DFT results

Si(111) with hydrogen termination, reaction AsH3(g) + H* → AsH2* + H2(g) (exchange with a surface group; the two bonds swap partners) at a surface Si atom, A_cell = 1.15 nm² by r²SCAN+rVV10 => As-Si distance at the transition state (a bond that the reaction forms) 2.87 Å, H-H distance at the transition state (a bond that the reaction forms) 0.95 Å, As-H distance at the transition state (a bond that the reaction breaks) 1.82 Å, Si-H distance at the transition state (a bond that the reaction breaks) 1.82 Å, lower bound on the transition state's imaginary frequency 888 cm-1
clean Si(001)-2×1, with one Ge atom just under the site, reaction AsH3(g) → AsH2* + H* (dissociative adsorption) at the two atoms of one dimer (bare Si and bare Si), 2.36 nm² cell by r²SCAN+rVV10 => As-Si distance at the transition state (a bond that the reaction forms) 2.40 Å, H-Si distance at the transition state (a bond that the reaction forms) 2.13 Å, As-H distance at the transition state (a bond that the reaction breaks) 1.64 Å, lower bound on the transition state's imaginary frequency 847 cm-1